Calculated properties

Within r2SCAN on HSE06 geometries, aluminum on the indium site complexed with molybdenum on the indium site in cubic indium oxide (charge +2, spin 1/2, on the In site with 6 O at a mean 2.18 Å and the In site with 6 O at a mean 2.19 Å, about C1 symmetry, nucleus: In with 6 O at 2.12 to 2.38 Å, 3.35 Å from the atom with the most spin) is found to have a ¹¹⁵In nuclear quadrupole coupling constant of -132 MHz and an integrated spin magnetization in the atom's Voronoi volume of 0.002 electrons.